We ran HSE06 (relaxed in HSE06) on amorphous indium zinc oxide (1:3 In:Zn) with one O replaced by F (remark: a learned potential made the glass; not checked against measurements; the sites that gave a value needn't be typical; some of the neutral vacancies are shallow in r2SCAN, and may ionise in a larger cell) and found that its standard deviation over sites of the Fermi level, counted upwards from the conduction band minimum, at which the ion takes two electrons and parts into a neutral O vacancy and a distant ion (charge +1) is 0.17 eV.

We ran HSE on Cl occupying the oxygen site in amorphous 10:1:1 In-Ga-Zn oxide (remark: a learned potential made the glass; not checked against measurements; the sites that gave a value needn't be typical; some of the neutral vacancies are shallow in r2SCAN, and may ionise in a larger cell) and found that its standard deviation over sites of the Fermi level, counted upwards from the conduction band minimum, at which the ion takes two electrons and parts into a neutral O vacancy and a distant ion (charge +1) is 0.68 eV.

We ran r²SCAN on amorphous gallium zinc oxide (1:2 Ga:Zn) with one O replaced by Cl (remark: a learned potential made the glass; not checked against measurements) and found that its standard deviation over sites of the Fermi level, counted upwards from the conduction band minimum, at which the ion takes two electrons and parts into a neutral O vacancy and a distant ion (charge +1) is 0.18 eV.

We ran HSE06 (relaxed in HSE06) on Cl occupying the oxygen site in amorphous 1:3:6 In-Ga-Zn oxide (remark: a learned potential made the glass; not checked against measurements; some of the neutral vacancies are shallow in r2SCAN, and may ionise in a larger cell) and found that its standard deviation over sites of the Fermi level, counted upwards from the conduction band minimum, at which the ion takes two electrons and parts into a neutral O vacancy and a distant ion (charge +1) is 0.35 eV.

When amorphous gallium zinc oxide (1:5 Ga:Zn) with one O replaced by F is calculated with DD-PBE0 (remark: a learned potential made the glass; not checked against measurements), the standard deviation over sites of the Fermi level, counted upwards from the conduction band minimum, at which the ion takes two electrons and parts into a neutral O vacancy and a distant ion (charge +1) is 0.20 eV.

We ran HSE06 (relaxed in HSE06) on Cl occupying the oxygen site in amorphous 1:3:2 In-Ga-Zn oxide (remark: a learned potential made the glass; not checked against measurements) and found that its standard deviation over sites of the Fermi level, counted upwards from the conduction band minimum, at which the ion takes two electrons and parts into a neutral O vacancy and a distant ion (charge +1) is 0.26 eV.

When F on O's site in amorphous In-Zn oxide (In:Zn = 2:1) is calculated with HISS (remark: a learned potential made the glass; not checked against measurements; the sites that gave a value needn't be typical; some of the neutral vacancies are shallow in r2SCAN, and may ionise in a larger cell), the standard deviation over sites of the Fermi level, counted upwards from the conduction band minimum, at which the ion takes two electrons and parts into a neutral O vacancy and a distant ion (charge +1) is 0.32 eV.

We ran HISS on amorphous indium zinc oxide (1:2 In:Zn) with one O replaced by F (remark: a learned potential made the glass; not checked against measurements; some of the neutral vacancies are shallow in r2SCAN, and may ionise in a larger cell) and found that its standard deviation over sites of the Fermi level, counted upwards from the conduction band minimum, at which the ion takes two electrons and parts into a neutral O vacancy and a distant ion (charge +1) is 0.24 eV.